CrB-type VB in Cmcm, (010) surface / DFT-r2SCAN / work function: 3.81 eV
eta-manganese(II) nitride in I4/mmm, (001) face / DFT-r2SCAN / work function: 3.42 eV
Ca2Pt6Si3 in P-62m, (10-10) face / DFT-r2SCAN / work function: 4.63 eV
C15 ThRu2, (110) face / DFT-r2SCAN / work function: 3.56 eV
Cu3Be in P4/mmm, (102) face / DFT-r2SCAN / work function: 4.98 eV
LiSiB in P6_3mc, (10-10) face / DFT-r2SCAN / work function: 2.34 eV
Dy4HgS2 in Cmcm, (130) face / DFT-r2SCAN / work function: 3.19 eV
MnAl6 in Cmcm, (221) surface / DFT-r2SCAN / work function: 4.21 eV
TiPt8 in I4/mmm, (301) face / DFT-r2SCAN / work function: 5.41 eV
ZrAsTe in Immm, (010) face / r2SCAN+rVV10 / work function: 5.06 eV
ThCo2Sn2 in P4/nmm, (112) face / DFT-r2SCAN / work function: 4.11 eV
Y4Cd3In in R-3m, (01-12) face / DFT-r2SCAN / work function: 3.41 eV
Ti2PdCu2 in Immm, (015) face / DFT-r2SCAN / work function: 4.31 eV
BiCo2O6 in P-31m, (2-1-12) face / DFT-r2SCAN / work function: 6.59 eV
TiCu2P in I4_1/amd, (110) face / DFT-r2SCAN / work function: 4.43 eV
Mg3Ni in P4_2/mnm, (310) face, no spin / DFT-r2SCAN / work function: 3.67 eV